Q: What does r2SCAN meta-GGA give for Ca-Mo co-doped m-HfO₂ (P21/c), 3.12 cat% Ca and 3.12 cat% Mo (stress-free, one quasi-random Hf30CaMoO64 cell) (remark: not checked against measurements)?
A: The total energy relative to the ferroelectric orthorhombic phase (Pca21) is -54.2 meV per formula unit.

Q: What does r²SCAN on r²SCAN+rVV10 geometries give for a free-standing (100) film of 8 cation layers cut from anatase (I41/amd) TiO2 (2×1 cell, with 3 × (O added as a peroxide) on each face per 72 Å² cell) (remark: not checked against measurements)?
A: The specific surface energy (mean of both faces, relative to the crystal and free O2 at 0 K) is 1.29 J/m², the adsorption energy per O atom as peroxide, relative to the bare film and O₂ (negative if favorable) is 0.766 eV and the abs. face-to-face vacuum-level offset is 0.00 eV.

Q: What does transition-state theory with Eckart tunneling on CCSD(T)//ωB97X-D3(BJ) give for the gas-phase protolysis GeCl3OH + H2O → GeCl2(OH)2 + HCl (remark: the same calculation in ωB97M-V missed its lab check on rates; its basis overbinds saddles with such heavy atoms, so the barrier is probably too low)?
A: The log10 of the high-pressure-limit rate constant (cm³ molecule⁻¹ s⁻¹) at 100 °C is -25.2, the log10 of the high-pressure-limit rate constant (cm³ molecule⁻¹ s⁻¹) at 200 °C is -22.9, the log10 of the high-pressure-limit rate constant (cm³ molecule⁻¹ s⁻¹) at 300 °C is -21.4 and the log10 of the high-pressure-limit rate constant (cm³ molecule⁻¹ s⁻¹) at 400 °C is -20.3.

Q: What does DFT (PBEsol) give for the band of the antisymmetric C-H stretch of CH2 bonded to C and Ir (one mode per cell) at the reacting site after the step Pt(MeCp)Me3 → C9H15Pt* + H* (Pt(MeCp)Me3 dissociates at a C-H bond of the ring's methyl) on Ir(111) with a (2×2) O adlayer at quarter-monolayer coverage in fcc hollows (1.0 nm² cell) (remark: not checked against measurements; the product may have lower forms)?
A: The surface-normal component of the infrared intensity per cell is 0.2 km/mol.